At the CCSD(T)//ωB97X-D3(BJ) level, the gas-phase ion-pair formation e⁻ + SiH3(CH2tBu) → SiH2(CH2tBu)⁺ + H⁻ + e⁻ (remark: not checked against measurements) shows a thermochemical threshold energy at 0 K of 9.97 eV.
At the PBE0-D3(BJ)//ωB97X-D3(BJ) level, the gas-phase ion-pair formation e⁻ + PhNMe2 → C8H10N⁺ (SMILES [CH2]N(C)c1ccccc1) + H⁻ + e⁻ (parent molecule: N,N-dimethylaniline) (remark: not checked against measurements) shows a thermochemical threshold energy at 0 K of 8.82 eV.
According to ωB97M-V//ωB97X-D3(BJ), the gas-phase dissociative ionization e⁻ + iPrOH → CH3CHOH + CH3⁺ + 2 e⁻ (parent molecule: isopropanol) has a thermochemical threshold energy at 0 K of 13.39 eV.
At the PBE0-D3(BJ)//ωB97X-D3(BJ) level, the Cl⁻ + InHCl⁺ ion-pair channel of gas-phase InHCl2 under electron impact (remark: not checked against measurements) shows a thermochemical threshold energy at 0 K of 7.74 eV.
According to ωB97M-V//ωB97X-D3(BJ), the gas-phase ion-pair formation e⁻ + W(CO)4(CNMe) → W(CO)4⁺ + CNMe⁻ (as loosely held pieces) + e⁻ (CNMe: methyl isocyanide) (remark: not checked against measurements; far from the other functionals) has a thermochemical threshold energy at 0 K of 10.12 eV.
According to CCSD(T)//ωB97X-D3(BJ), the gas-phase dissociative electron attachment e⁻ + Si(NMe2)(OH) → Si(NMe2)⁻ + OH (remark: not checked against measurements; a ground state's spin is unsure) has a thermochemical threshold energy at 0 K of 5.00 eV.
At the r2SCAN-D4//ωB97X-D3(BJ) level, the appearance of F⁺ from gaseous AsOF3 under electron impact (co-products: AsOF2 + 2 e⁻) (remark: not checked against measurements) shows a thermochemical threshold energy at 0 K of 21.73 eV.
At the B2GP-PLYP-D3(BJ)//ωB97X-D3(BJ) level, the appearance of Br⁺ from gaseous PO2Br under electron impact (co-products: PO2 + 2 e⁻) (remark: not checked against measurements) shows a thermochemical threshold energy at 0 K of 14.42 eV.
According to PBE0-D3(BJ)//ωB97X-D3(BJ), the gas-phase DEA reaction e⁻ + IrO → Ir + O⁻ (remark: not checked against measurements; includes a large, rough spin-orbit shift; a ground state's spin is unsure) has a thermochemical threshold energy at 0 K of 3.20 eV.
At the B2GP-PLYP-D3(BJ)//ωB97X-D3(BJ) level, the gas-phase dissociative ionization e⁻ + Si(CF3) → Si⁺ + CF3 + 2 e⁻ (remark: not checked against measurements) shows a thermochemical threshold energy at 0 K of 10.75 eV.
At the r2SCAN-D4//ωB97X-D3(BJ) level, the O⁻ + SiCl(OH)⁺ ion-pair channel of gas-phase SiOCl(OH) under electron impact (remark: not checked against measurements) shows a thermochemical threshold energy at 0 K of 13.34 eV.
At the PBE0-D3(BJ)//ωB97X-D3(BJ) level, the gas-phase dissociative ionization e⁻ + Zr(MeCp)Me(OMe) → ZrMe(OMe)⁺ + MeCp + 2 e⁻ (remark: not checked against measurements) shows a thermochemical threshold energy at 0 K of 10.39 eV.
At the r2SCAN-D4//ωB97X-D3(BJ) level, the gas-phase dissociative ionization e⁻ + ZrCpMe → ZrMe + Cp⁺ + 2 e⁻ (remark: not checked against measurements; a ground state's spin is unsure) shows a thermochemical threshold energy at 0 K of 12.67 eV.
At the PBE0-D3(BJ)//ωB97X-D3(BJ) level, the gas-phase ion-pair formation e⁻ + Rh(EtCp)(CO) → Rh(CO)⁺ + EtCp⁻ + e⁻ (remark: not checked against measurements; a ground state's spin is unsure) shows a thermochemical threshold energy at 0 K of 9.11 eV.
At the ωB97M-V//ωB97X-D3(BJ) level, the gas-phase dissociative ionization e⁻ + Te(SiMe3)2 → Te(SiMe3) + SiMe3⁺ + 2 e⁻ (remark: not checked against measurements) shows a thermochemical threshold energy at 0 K of 9.03 eV.
At the B2GP-PLYP-D3(BJ)//ωB97X-D3(BJ) level, the gas-phase dissociative ionization e⁻ + Nb(NMe2)5 → Nb(NMe2)4⁺ + NMe2 + 2 e⁻ (remark: not checked against measurements) shows a thermochemical threshold energy at 0 K of 6.99 eV.
At the PBE0-D3(BJ)//ωB97X-D3(BJ) level, the gas-phase ion-pair formation e⁻ + RuF(CO) → Ru(CO)⁺ + F⁻ + e⁻ (remark: not checked against measurements) shows a thermochemical threshold energy at 0 K of 8.63 eV.
According to ωB97M-V//ωB97X-D3(BJ), gas-phase AsH3⁺ formation via e⁻ + GaH(AsH3) → GaH + AsH3⁺ + 2e⁻ (remark: not checked against measurements) has a thermochemical threshold energy at 0 K of 9.86 eV.
At the r2SCAN-D4//ωB97X-D3(BJ) level, the reaction Cr(PF3)2(g) + e⁻ → Cr(PF3)(g) + PF3⁻(g) (remark: not checked against measurements) shows a thermochemical threshold energy at 0 K of 0.64 eV.
According to r2SCAN-D4//ωB97X-D3(BJ), the gas-phase ion-pair formation e⁻ + BH(NMe2) → BH⁻ + NMe2⁺ + e⁻ (remark: not checked against measurements; a ground state's spin is unsure; the ion is taken intact, though it has a lower isomer) has a thermochemical threshold energy at 0 K of 13.04 eV.
At the ωB97M-V//ωB97X-D3(BJ) level, the gas-phase dissociative ionization e⁻ + Ga(OEt) → Ga⁺ + OEt + 2 e⁻ (remark: not checked against measurements; a structure keeps a stray imaginary mode) shows a thermochemical threshold energy at 0 K of 9.90 eV.
At the PBE0-D3(BJ)//ωB97X-D3(BJ) level, electron-impact dissociative attachment of FeCl2(CO) gas forming FeCl(CO) and Cl⁻ (remark: not checked against measurements) shows a thermochemical threshold energy at 0 K of 0.00 eV.
At the B2GP-PLYP-D3(BJ)//ωB97X-D3(BJ) level, the gas-phase dissociative electron attachment e⁻ + Htfac → CH3C(O)CHC(CF2)OH⁻ + F (parent molecule: trifluoroacetylacetone (enol)) (remark: not checked against measurements) shows a thermochemical threshold energy at 0 K of 2.78 eV.
According to ωB97M-V//ωB97X-D3(BJ), the gas-phase dissociative ionization e⁻ + InCpCl2 → InCl2 + Cp⁺ + 2 e⁻ (remark: not checked against measurements) has a thermochemical threshold energy at 0 K of 10.51 eV.
At the PBE0-D3(BJ)//ωB97X-D3(BJ) level, the gas-phase electron-impact dissociative ionization e + ICN → CI⁺ + N + 2e (parent molecule: cyanogen iodide) shows a thermochemical threshold energy at 0 K of 16.94 eV.
At the B2GP-PLYP-D3(BJ)//ωB97X-D3(BJ) level, the gas-phase reaction e + Ag(PF3) → Ag⁺ + PF3 + 2e (remark: not checked against measurements) shows a thermochemical threshold energy at 0 K of 7.65 eV.
At the PBE0-D3(BJ)//ωB97X-D3(BJ) level, the gas-phase electron-impact dissociative ionization e + IrF4 → IrF3⁺ + F + 2e (remark: not checked against measurements; includes a large, rough spin-orbit shift; a ground state's spin is unsure) shows a thermochemical threshold energy at 0 K of 14.60 eV.
According to B2GP-PLYP-D3(BJ)//ωB97X-D3(BJ), the appearance of Cl⁺ from gaseous MoOCl2 under electron impact (co-products: MoOCl + 2 e⁻) (remark: not checked against measurements) has a thermochemical threshold energy at 0 K of 17.33 eV.
According to B2GP-PLYP-D3(BJ)//ωB97X-D3(BJ), the gas-phase dissociative ionization e⁻ + ZnCl(dmp) → ZnCl + dmp⁺ (rearranged) + 2 e⁻ (dmp: 3-dimethylaminopropyl) (remark: not checked against measurements) has a thermochemical threshold energy at 0 K of 8.49 eV.
According to CCSD(T)//ωB97X-D3(BJ), the gas-phase dissociative ionization e⁻ + C2H3 → C2H2⁺ + H + 2 e⁻ (parent molecule: vinyl radical) (remark: not checked against measurements) has a thermochemical threshold energy at 0 K of 12.84 eV.
At the ωB97M-V//ωB97X-D3(BJ) level, the gas-phase dissociative electron attachment e⁻ + GeCl3(NHMe) → GeCl2(NHMe)⁻ + Cl (remark: not checked against measurements) shows a thermochemical threshold energy at 0 K of 0.72 eV.
According to B2GP-PLYP-D3(BJ)//ωB97X-D3(BJ), the gas-phase ion-pair formation e⁻ + ZrH(NHMe)3 → ZrH(NHMe)2⁺ + NHMe⁻ + e⁻ (remark: not checked against measurements) has a thermochemical threshold energy at 0 K of 9.66 eV.